With r²SCANh, we obtain for tetragonal silver iron iodide (Ag2FeI4) in #121 a ΔHf of -0.43 eV per atom.